NaLa2TaO6 (space group P2_1/c), +2.25% shear strain between [010] and [100] / HSE (remark: without LO-TO splitting) / maximum zone-center phonon frequency (no LO-TO splitting) 751 cm⁻¹
Rh5Ni (space group P4/mmm) / vdW-DF2 / average volume per atom 14.8 Å3/atom
ordered Mg0.5Hg0.5Se (space group P-4m2), +3.6% biaxial strain in the (001) plane / GGA-PBEsol (remark: without LO-TO splitting) / maximum zone-center phonon frequency (no LO-TO splitting) 274 cm⁻¹
TiPt2SSe5 (space group P3m1) / LDA (remark: doubtful: it includes the strain energy of another functional's geometry) / heat of formation -0.64 eV per atom